{"formula": "CdCu₂GeSTe₃", "sg": "Cm", "case": "at 300 K", "xc": "r2SCAN+rVV10", "a-axis lattice thermal conductivity of a single 100 nm grain [W/m·K]": 2.2, "intragrain lattice thermal conductivity along b for a grain size of 100 nm [W/m·K]": 2.0, "phonon thermal conductivity in the c direction inside one 100 nm grain [W/m·K]": 1.8}
{"formula": "BLaPt₂", "sg": "P6₂22", "xc": "r2SCAN meta-GGA", "TCR at 300 K [% per K]": 0.36, "resistivity ρ at T = 77 K [uOhm cm]": 9.7, "300 K resistivity of a 8 nm line along the most conductive of the three axes [uOhm cm]": 56, "current-weighted MFP at 300 K [nm]": 6.3, "Drude relaxation time at 300 K [fs]": 14, "electronic thermal conductivity from the Wiedemann–Franz law at 300 K [W/m·K]": 15}
{"formula": "NbPZr", "sg": "Pnma", "xc": "r2SCAN meta-GGA", "one-dimensional rms displacement of Zr atoms at 0 K [Å]": 0.034, "one-dimensional rms displacement of Nb atoms at 0 K [Å]": 0.031, "one-dimensional rms displacement of P atoms at 0 K [Å]": 0.044}
{"formula": "SnTi₂", "sg": "P6₃/mmc", "xc": "r2SCAN+SOC", "remark": "The undoped crystal's own electrons and holes change the coefficient by 10 μV/K or more up to 10²¹ per cm³ at 300 K, up to 10²¹ at 600 K and up to 10²¹ at 900 K, and the second set's often at heavier doping and lower temperature too. Those values hang on the overlap, and on giving electrons and holes the same relaxation time. HSE06 gives these bands no gap", "undoped electrical conductivity over relaxation time at 300 K [×10¹⁸ per Ω m s]": 42, "undoped electrical conductivity over relaxation time at 600 K [×10¹⁸ per Ω m s]": 62, "undoped electrical conductivity over relaxation time at 900 K [×10¹⁸ per Ω m s]": 82}
{"formula": "AuFO", "sg": "R-3", "xc": "r2SCAN meta-GGA", "one-dimensional rms displacement of Au atoms at 0 K [Å]": 0.033, "one-dimensional rms displacement of O atoms at 0 K [Å]": 0.052, "one-dimensional rms displacement of F atoms at 0 K [Å]": 0.076}
{"formula": "CrO₅V", "sg": "Pnma", "xc": "r2SCAN+U", "remark": "without LO-TO splitting", "highest Γ-point phonon frequency [cm-1]": 1023}
{"formula": "LaYO3", "sg": "C2", "xc": "r2SCAN meta-GGA", "E_f [eV per atom]": -3.75}
{"formula": "C₂LaNaO₆", "sg": "Pmc2₁", "xc": "r2SCAN meta-GGA", "constant-volume specific heat capacity at 298 K [J g⁻¹ K⁻¹]": 0.572}
{"formula": "ordered AgGaTe₁.₅S₀.₅", "sg": "C2", "case": "electron carriers", "xc": "HSE06+SOC", "maximum S²σ/τ at 600 K for abs(S) ≥ 100 μV/K [×10¹⁰ W/(m K² s)]": 3.7, "maximum S²σ/τ at 900 K for abs(S) ≥ 100 μV/K [×10¹⁰ W/(m K² s)]": 7.9}
{"formula": "As₂IrSi₃", "sg": "P1", "xc": "r2SCAN meta-GGA", "refractive index for light polarized at θ = 73° from z and φ = −162° from x": 3.961, "refractive index for light polarized at θ = 65° from z and φ = 100° from x": 4.185, "refractive index for light polarized at θ = 30° from z and φ = −41° from x": 4.250}
{"formula": "icosahedral boron arsenide (AsB₆)", "xc": "r2SCAN meta-GGA", "thermal expansion contribution to the band gap temperature coefficient at 300 K [meV/K]": -0.02, "ΔEg from zero-point lattice expansion [meV]": -18, "thermal expansion contribution to the band gap renormalization at 300 K (including zero-point expansion) [meV]": -21}
{"formula": "Ni₂O₄Pd", "sg": "Cmmm", "xc": "r2SCAN+U", "rate of change of the top mode's frequency with pressure [cm-1/GPa]": 1.3, "Grüneisen constant of the highest-frequency vibration": 0.31, "minimum mode Grüneisen parameter for frequencies at or above 50 cm-1": 0.3, "bulk modulus of elasticity [GPa]": 141}